First-principles data

Compound  Case  Theory  Average polar distortion amplitude per anion, measured from the fluorite positions [Å]
polar orthorhombic (Pca21) ZrO2 with uncompensated vacancies on 3.12% of the O sites  (001) film at 0% biaxial strain, Zr32O62 cell  r2SCAN+rVV10  0.307